Computed values

Sr2AgSn3 in Cm; DFT (r2SCAN); D(E) averaged from about 0.2 eV below to about 0.2 eV above E_F 0.452 states/eV per atom; intraband plasma frequency ω_p (isotropic average) 3.068 eV; direction-averaged ρλ 25.95 10⁻¹⁶ Ω m²
ScCo2B2 in Fddd; hybrid DFT (HSE06); D(E) averaged from about 0.2 eV below to about 0.2 eV above E_F 0.330 states/eV per atom
FePt2Cd in P4/mmm; r2SCAN+rVV10; D(E) averaged from about 0.2 eV below to about 0.2 eV above E_F 0.473 states/eV per atom; average Fermi velocity 5.147 10⁵ m/s; spin polarisation in the vicinity of the Fermi level -57.83 %; largest local spin magnetic moment μ_spin 3.444 μ_B
YRu2Ge2 in I4/mmm; DFT (r2SCAN); D(E) averaged from about 0.2 eV below to about 0.2 eV above E_F 0.476 states/eV per atom; intraband plasma frequency ω_p (isotropic average) 4.329 eV; bare in-plane plasma frequency ω_p,ab 3.774 eV; Drude plasma energy ħω_p along the c axis 5.266 eV; direction-averaged ρλ 15.31 10⁻¹⁶ Ω m²; product of resistivity and electron mean free path in the ab plane 19.34 10⁻¹⁶ Ω m²
NbO in Pm-3m, +3% biaxial strain in the (110) plane, other dimensions held; r2SCAN+D3(BJ); D(E) averaged from about 0.2 eV below to about 0.2 eV above E_F 0.361 states/eV per atom; strain energy 40.13 meV atom⁻¹; mean in-plane stress (negative in compression) 16.21 GPa
Co2ZnGe2 in P-3m1, lattice parameters set to Co2SiGe2 values; hybrid DFT (HSE06); D(E) averaged from about 0.2 eV below to about 0.2 eV above E_F 0.362 states/eV per atom
NbCu5 in F-43m, under an applied pressure of 6 GPa; DFT-PBEsol; D(E) averaged from about 0.2 eV below to about 0.2 eV above E_F 0.458 states/eV per atom
D1a WNi4; OFR2; D(E) averaged from about 0.2 eV below to about 0.2 eV above E_F 0.920 states/eV per atom
B19 WIr in Pmma, +0.75% biaxial strain in the (100) plane; WC; D(E) averaged from about 0.2 eV below to about 0.2 eV above E_F 0.632 states/eV per atom; average Fermi velocity 5.666 10⁵ m/s
MnRuNiAl in F-43m, +2.25% [001] uniaxial strain; r2SCAN+SOC; D(E) averaged from about 0.2 eV below to about 0.2 eV above E_F 0.420 states/eV per atom; largest local spin magnetic moment μ_spin 3.496 μ_B; highest atom-resolved orbital moment m_L in absolute value 0.028 μ_B
Ti2CrH2 in I4/mmm; DFT-PBEsol; D(E) averaged from about 0.2 eV below to about 0.2 eV above E_F 0.642 states/eV per atom; G_VRH 54.35 GPa; isotropic Young's modulus in the Voigt–Reuss–Hill (VRH) scheme 146.9 GPa; elastic tensor component C11 274.3 GPa; elastic tensor component C12 96.07 GPa; elastic tensor component C13 140.1 GPa
Ti3Ag4 in I4/mmm; HISS; D(E) averaged from about 0.2 eV below to about 0.2 eV above E_F 0.356 states/eV per atom; spin polarisation in the vicinity of the Fermi level 5.26 %; largest local spin magnetic moment μ_spin 1.026 μ_B
Zn4Cu2Ga in I4/mmm; DFT (r2SCAN); D(E) averaged from about 0.2 eV below to about 0.2 eV above E_F 0.254 states/eV per atom
Zr4RuCu in Cmmm, biaxially strained by +0.5% in the (100) plane; hybrid DFT (HSE06); D(E) averaged from about 0.2 eV below to about 0.2 eV above E_F 0.509 states/eV per atom; strain energy 0.612 meV atom⁻¹; mean in-plane stress (negative in compression) 1.049 GPa
MgPtCuSn in F-43m; optPBE-vdW; D(E) averaged from about 0.2 eV below to about 0.2 eV above E_F 0.283 states/eV per atom; average Fermi velocity 9.767 10⁵ m/s; elastic tensor component C11 99.17 GPa; elastic tensor component C12 100.6 GPa; elastic tensor component C44 47.76 GPa
NiPtCuAl in Pmmm; OFR2; D(E) averaged from about 0.2 eV below to about 0.2 eV above E_F 0.278 states/eV per atom